[r2SCAN+U] triplite FMn2O4P: specific heat at constant volume at 298 K = 0.645 J/(g K)